hexagonal EuPd2Al3 in No. 191, (0001) slab by r2SCAN => surface energy 1.35 J/m^2
tetragonal TlBrF in No. 127, (101) slab by r2SCAN+rVV10 (remark: perhaps lowered by a distortion) => surface energy 0.28 J/m^2
Ca4MgFe8O17 in P1, (111) surface by r2SCAN+U+rVV10 (remark: may be polar) => surface energy 1.56 J/m^2
cubic Lu2MgTe4 in No. 227, (311) slab by r2SCAN+rVV10 => surface energy 0.67 J/m^2
orthorhombic Zr5Ge4 in No. 62, (101) slab by r2SCAN => surface energy 1.66 J/m^2
monoclinic Sn16(AsF3)(BF4)7F25 in No. 8, (100) slab by r2SCAN+rVV10 => surface energy 0.18 J/m^2
hexagonal Zr5Ge3C in No. 193, (21-30) slab by r2SCAN => surface energy 1.89 J/m^2
orthorhombic DyRhSb in No. 62, (100) slab by r2SCAN => surface energy 1.28 J/m^2